formula, space group, case, method, result
LiGaAl2As2Se2, Pmc21, -, r2SCAN, volume 23.0 Å³/atom
monoclinic CdCoLi3MnRb3Se6, "C2/m, #12", -, r²SCAN+rVV10, density 4.34 g/cm³; energy above competing phases -3 meV/atom; cohesive energy 3.40 eV/atom
Zr3O, P6222, (10-12) surface, PBEsol, surface energy 1.91 J/m2
Mg3AgSb3, P3m1, -, r²SCAN+rVV10, energy of formation -0.24 eV/atom